Q: What does SCAN+rVV10 give for F substituting for O (3-fold site) in Mg2WO5 (Cmcm) (1 in 30)?
A: The net spin moment of the cell is 1 μB and the largest spin moment on one atom is 0.691 μB.

Task: estimate the GGA-PBEsol result for Sb substituting for Te (site 3 of 4) in MgCd5Se2Te4 (P3m1) (1 in 12) (remark: doubtful: the moment doesn't fit the electron count, so bands are partly filled on this k-mesh).
Answer: net spin moment of the cell 0.555 μB and largest spin moment on one atom 0.134 μB

Q: What does vdW-DF2 give for substitutional P on the S site (next to 2 Ac, 3 Na and 1 Y) in monoclinic Na₂AcYS₄ (P2/m) (substituted fraction x = 1/16)?
A: The net spin moment of the cell is 1 μB.

Q: What does GGA-PBEsol give for substitutional Lu on the Ba site in NiAs-type BaO (substituted fraction x = 1/18) (remark: doubtful)?
A: The net spin moment of the cell is 0.207 μB and the largest spin moment on one atom is 0.006 μB.

Task: estimate the BEEF-vdW result for a neutral Cu interstitial in BeCu2Cl4 (I-42m) (35-atom cell).
Answer: net spin moment of the cell 0.999 μB and largest spin moment on one atom 0.153 μB

Task: estimate the r²SCAN result for Os substituting for Ir (site 2 of 2) in Mg3IrO6 (R-3) (1 in 4) (remark: not the ground state; doubtful: two programs disagree under PBEsol).
Answer: net spin moment of the cell 9.014 μB and largest spin moment on one atom 1.327 μB

Task: estimate the r2SCAN+D4 result for a neutral Mg vacancy in K2MgC2O6 (R-3m) (44-atom cell).
Answer: net spin moment of the cell 2 μB and largest spin moment on one atom 0.091 μB

Q: What does r2SCAN+D3(BJ) give for a neutral S vacancy in trigonal ordered HfS₀.₅Se₁.₅ (P3m1) (24-atom simulation cell) (remark: doubtful: the moment doesn't fit the electron count, so bands are partly filled on this k-mesh)?
A: The net spin moment of the cell is 1.73 μB and the largest spin moment on one atom is 0.247 μB.